- MgGeO3 ilmenite, -3% [0001] uniaxial strain: DFT-PBEsol lowest optical phonon at the zone centre (negative if imaginary) 202.9 cm⁻¹, mean electronic relative permittivity 3.690, long-wavelength refractive index (mean over directions) 1.921, birefringence (extraordinary less ordinary index) -0.107 [expt.: unstrained MgGeO3 (phase not stated): refractive index = 1.755 (at 589 nm, middle principal value)]